First-principles data

clean (0001) surface of cobalt, surface Co atom (bonded to 9 Co, and to C and S of the adsorbate; 0.3 Å above the adsorbate-free surface's top heavy atom) beside reacted thiophene (rearranged), θ = 1.19 nm⁻² by RPBE ΔSCF on r²SCAN+rVV10 geometries (remark: its lab check passed, but had no case like this; other products may be lower; about the mean of a spin-split line) -> ΔBE(Co 2p3/2) vs. the substrate peak 0.04 eV